Calculated properties

With a learned potential, we obtain for a-Si-La-Al-O (cation ratio Si:La:Al = 46:43:11) a density of 4.285 g/cm³, a number density of 68.195 atoms/nm³ and a mean coordination of the cations of 5.400. With r2SCAN+rVV10, we obtain for a-Si-B-Al-O (cation ratio Si:B:Al = 73:16:11) (remark: a learned potential made the glass) a density of 2.170 g/cm³, a Young's modulus of 55.285 GPa, a mean coordination of the cations of 3.831, a mean bond length of 1.600 Å and a formation energy of -2.906 eV/atom. Calculations on a-Ta-Ba-Ga-Ge-O (cation ratio Ta:Ba:Ga:Ge = 52:19:17:12) with r2SCAN+rVV10 (remark: a learned potential made the glass) yield a density of 6.53 g/cm³. Calculations on amorphous copper-phosphorus-nitrogen (59 at.% Cu, 16 at.% P and 25 at.% N) with r²SCAN (remark: a learned potential made the glass) yield a density of 6.225 g/cm³, a mean coordination of 8.567, a mean bond length of 2.475 Å and a formation energy of 0.093 eV/atom. With r2SCAN+rVV10, we obtain for amorphous silver-germanium-tellurium-selenium (18 at.% Ag, 27 at.% Ge, 30 at.% Te and 25 at.% Se) (remark: a learned potential made the glass) a density of 5.848 g/cm³, a Young's modulus of 29.497 GPa, a mean coordination of 3.627, a mean bond length of 2.682 Å and a formation energy of -0.050 eV/atom. With r2SCAN+rVV10, we obtain for a-Ta-Si-Al-O (cation ratio Ta:Si:Al = 71:24:5) (remark: a learned potential made the glass) a density of 5.95 g/cm³. Calculations on a-Hf-Ti-Si-Y-O (cation ratio Hf:Ti:Si:Y = 37:29:17:17) with r2SCAN+rVV10 (remark: a learned potential made the glass) yield a density of 6.085 g/cm³, a Young's modulus of 127.070 GPa, a mean coordination of the cations of 5.861, a mean bond length of 2.049 Å and a formation energy of -3.507 eV/atom. With r2SCAN+rVV10, we obtain for a-Si-Al-Hf-O (cation ratio Si:Al:Hf = 38:31:31) (remark: a learned potential made the glass) a density of 4.700 g/cm³, a Young's modulus of 95.152 GPa, a mean coordination of the cations of 4.759, a mean bond length of 1.861 Å and a formation energy of -3.242 eV/atom. With r2SCAN+rVV10, we obtain for a-Ge₅Te₃Se₂ (remark: a learned potential made the glass) a density of 5.28 g/cm³. With r²SCAN, we obtain for zirconium-silicon-boron metallic glass (70 at.% Zr, 12 at.% Si and 18 at.% B) (remark: a learned potential made the glass) a density of 6.031 g/cm³, a mean coordination of 11.54, a mean bond length of 2.989 Å and a formation energy of -0.311 eV/atom. With r2SCAN+rVV10, we obtain for a-IZO (Zn:In = 69:31) (remark: a learned potential made the glass) a density of 6.10 g/cm³. With r2SCAN+rVV10, we obtain for a-Si-B-P-Zn-O (cation ratio Si:B:P:Zn = 52:24:17:7) (remark: a learned potential made the glass) a density of 2.343 g/cm³, a Young's modulus of 48.766 GPa, a mean coordination of the cations of 3.767, a mean bond length of 1.576 Å and a formation energy of -2.659 eV/atom. Calculations on a-IGTO (Ga:Sn:In = 40:40:20) with r2SCAN+rVV10 (remark: a learned potential made the glass) yield a density of 6.232 g/cm³, a Young's modulus of 126.262 GPa, a mean coordination of the cations of 5.368, a mean bond length of 2.029 Å and a formation energy of -1.844 eV/atom. With r²SCAN, we obtain for amorphous Fe75P25 (remark: a learned potential made the glass) a density of 7.026 g/cm³, a mean coordination of 12.065, a mean bond length of 2.551 Å and a formation energy of -0.150 eV/atom. With r2SCAN+rVV10, we obtain for a-(Sn₀.₇Si₀.₃)O₂ (remark: a learned potential made the glass) a density of 5.284 g/cm³, a Young's modulus of 99.197 GPa, a mean coordination of the cations of 5.210, a mean bond length of 1.959 Å and a formation energy of -2.050 eV/atom. With r2SCAN+rVV10, we obtain for a-Ta-Al-Zr-O (cation ratio Ta:Al:Zr = 68:25:7) (remark: a learned potential made the glass) a density of 6.612 g/cm³, a Young's modulus of 100.049 GPa, a mean coordination of the cations of 5.440, a mean bond length of 1.944 Å and a formation energy of -3.097 eV/atom. With r²SCAN, we obtain for nickel-copper-boron metallic glass (83 at.% Ni, 10 at.% Cu and 7 at.% B) (remark: a learned potential made the glass) a density of 8.818 g/cm³, a mean coordination of 12.02, a mean bond length of 2.441 Å and a formation energy of 0.096 eV/atom. With r2SCAN+rVV10, we obtain for a-IGZO (Zn:Ga:In = 38:35:27) (remark: a learned potential made the glass) a density of 5.81 g/cm³. Calculations on a-Si₂₉.₂Y₁₀.₈O₃₁.₂N₂₈.₈ with r2SCAN+rVV10 (remark: a learned potential made the glass) yield a density of 3.61 g/cm³. With r²SCAN, we obtain for cobalt-nickel-boron metallic glass (51 at.% Co, 30 at.% Ni and 19 at.% B) (remark: a learned potential made the glass) a density of 8.398 g/cm³, a mean coordination of 12.035, a mean bond length of 2.399 Å and a formation energy of 0.020 eV/atom. With r2SCAN+rVV10, we obtain for a-Al-La-Hf-O (cation ratio Al:La:Hf = 38:32:30) (remark: a learned potential made the glass) a density of 6.29 g/cm³. Calculations on amorphous germanium-antimony-tellurium (25 at.% Ge, 43 at.% Sb and 32 at.% Te) with r2SCAN+rVV10 (remark: a learned potential made the glass) yield a density of 5.863 g/cm³, a Young's modulus of 31.238 GPa, a mean coordination of 3.023, a mean bond length of 2.779 Å and a formation energy of 0.087 eV/atom. With r²SCAN, we obtain for nickel-boron metallic glass (74 at.% Ni and 26 at.% B) (remark: a learned potential made the glass) a density of 8.24 g/cm³. Calculations on amorphous arsenic-antimony-sulfur (51 at.% As, 9 at.% Sb and 40 at.% S) with a learned potential yield a density of 3.693 g/cm³, a number density of 35.878 atoms/nm³ and a mean coordination of 2.610.